Calculated properties

[G0W0@ωB97X-D3(BJ)//ωB97X-D3(BJ)] gaseous RhCl(PF3), name: chloro(trifluorophosphine)rhodium (remark: not checked against measurements; a ground state's spin is unsure): binding energy of occupied level 13 counted down from the HOMO, degenerate levels counted once = 16.7 eV, binding energy of occupied level 14 counted down from the HOMO, degenerate levels counted once = 17.2 eV, binding energy of occupied level 15 counted down from the HOMO, degenerate levels counted once = 18.3 eV, binding energy of occupied level 16 counted down from the HOMO, degenerate levels counted once = 19.5 eV, binding energy of occupied level 17 counted down from the HOMO, degenerate levels counted once = 20.3 eV, binding energy of occupied level 18 counted down from the HOMO, degenerate levels counted once = 23.3 eV
[G0W0@ωB97X-D3(BJ)//ωB97X-D3(BJ)] gaseous MoCpH, name: (cyclopentadienyl)hydridomolybdenum (remark: not checked against measurements; a ground state's spin is unsure): binding energy of occupied level 13 counted down from the HOMO, degenerate levels counted once = 18.4 eV, binding energy of occupied level 14 counted down from the HOMO, degenerate levels counted once = 22.9 eV, binding energy of occupied level 15 counted down from the HOMO, degenerate levels counted once = 27.2 eV
[G0W0@ωB97X-D3(BJ)//ωB97X-D3(BJ)] gaseous Mo(CO)5(PF3), name: pentacarbonyl(trifluorophosphine)molybdenum (remark: not checked against measurements): binding energy of occupied level 13 counted down from the HOMO, degenerate levels counted once = 19.1 eV, binding energy of occupied level 14 counted down from the HOMO, degenerate levels counted once = 19.3 eV, binding energy of occupied level 15 counted down from the HOMO, degenerate levels counted once = 19.5 eV, binding energy of occupied level 16 counted down from the HOMO, degenerate levels counted once = 22.6 eV, binding energy of occupied level 17 counted down from the HOMO, degenerate levels counted once = 34.9 eV, binding energy of occupied level 18 counted down from the HOMO, degenerate levels counted once = 38.3 eV
[G0W0@ωB97X-D3(BJ)//ωB97X-D3(BJ)] gaseous RuCpEt, name: (cyclopentadienyl)(ethyl)ruthenium (remark: not checked against measurements): binding energy of occupied level 13 counted down from the HOMO, degenerate levels counted once = 15.4 eV, binding energy of occupied level 14 counted down from the HOMO, degenerate levels counted once = 17.5 eV, binding energy of occupied level 15 counted down from the HOMO, degenerate levels counted once = 17.9 eV, binding energy of occupied level 16 counted down from the HOMO, degenerate levels counted once = 19.6 eV, binding energy of occupied level 17 counted down from the HOMO, degenerate levels counted once = 22.5 eV, binding energy of occupied level 18 counted down from the HOMO, degenerate levels counted once = 23.9 eV
[G0W0@ωB97X-D3(BJ)//ωB97X-D3(BJ)] gaseous ScCl2(OtBu), name: (tert-butoxo)dichloroscandium (remark: not checked against measurements): binding energy of occupied level 13 counted down from the HOMO, degenerate levels counted once = 18.8 eV, binding energy of occupied level 14 counted down from the HOMO, degenerate levels counted once = 22.9 eV, binding energy of occupied level 15 counted down from the HOMO, degenerate levels counted once = 23.8 eV, binding energy of occupied level 16 counted down from the HOMO, degenerate levels counted once = 25.1 eV, binding energy of occupied level 17 counted down from the HOMO, degenerate levels counted once = 30.4 eV, binding energy of occupied level 18 counted down from the HOMO, degenerate levels counted once = 39.8 eV
[G0W0@ωB97X-D3(BJ)//ωB97X-D3(BJ)] gaseous RuF(CO)2, name: dicarbonylfluororuthenium (remark: not checked against measurements): binding energy of occupied level 13 counted down from the HOMO, degenerate levels counted once = 33.9 eV, binding energy of occupied level 14 counted down from the HOMO, degenerate levels counted once = 35.2 eV
[G0W0@ωB97X-D3(BJ)//ωB97X-D3(BJ)] gaseous Sb(OMe)2, name: dimethoxoantimony (remark: not checked against measurements): binding energy of occupied level 13 counted down from the HOMO, degenerate levels counted once = 15.8 eV, binding energy of occupied level 14 counted down from the HOMO, degenerate levels counted once = 17.7 eV, binding energy of occupied level 15 counted down from the HOMO, degenerate levels counted once = 18.1 eV, binding energy of occupied level 16 counted down from the HOMO, degenerate levels counted once = 22.1 eV, binding energy of occupied level 17 counted down from the HOMO, degenerate levels counted once = 22.3 eV, binding energy of occupied level 18 counted down from the HOMO, degenerate levels counted once = 30.3 eV
[G0W0@ωB97X-D3(BJ)//ωB97X-D3(BJ)] gaseous Ta(NtBu)(NMe2)2, name: (tert-butylimido)bis(dimethylamido)tantalum (remark: not checked against measurements): binding energy of occupied level 13 counted down from the HOMO, degenerate levels counted once = 13.9 eV, binding energy of occupied level 14 counted down from the HOMO, degenerate levels counted once = 14.7 eV, binding energy of occupied level 15 counted down from the HOMO, degenerate levels counted once = 14.9 eV, binding energy of occupied level 16 counted down from the HOMO, degenerate levels counted once = 15.2 eV, binding energy of occupied level 17 counted down from the HOMO, degenerate levels counted once = 15.5 eV, binding energy of occupied level 18 counted down from the HOMO, degenerate levels counted once = 15.5 eV
[G0W0@ωB97X-D3(BJ)//ωB97X-D3(BJ)] gaseous Ru(allyl)I, name: (allyl)iodoruthenium (remark: not checked against measurements): binding energy of occupied level 13 counted down from the HOMO, degenerate levels counted once = 10.8 eV, binding energy of occupied level 14 counted down from the HOMO, degenerate levels counted once = 11.2 eV, binding energy of occupied level 15 counted down from the HOMO, degenerate levels counted once = 12.3 eV, binding energy of occupied level 16 counted down from the HOMO, degenerate levels counted once = 12.4 eV, binding energy of occupied level 17 counted down from the HOMO, degenerate levels counted once = 14.2 eV, binding energy of occupied level 18 counted down from the HOMO, degenerate levels counted once = 14.7 eV
[G0W0@ωB97X-D3(BJ)//ωB97X-D3(BJ)] gaseous W(CO)4(thf), name: tetracarbonyl(tetrahydrofuran)tungsten (remark: not checked against measurements): binding energy of occupied level 13 counted down from the HOMO, degenerate levels counted once = 15.3 eV, binding energy of occupied level 14 counted down from the HOMO, degenerate levels counted once = 15.4 eV, binding energy of occupied level 15 counted down from the HOMO, degenerate levels counted once = 15.4 eV, binding energy of occupied level 16 counted down from the HOMO, degenerate levels counted once = 16.4 eV, binding energy of occupied level 17 counted down from the HOMO, degenerate levels counted once = 16.5 eV, binding energy of occupied level 18 counted down from the HOMO, degenerate levels counted once = 17.4 eV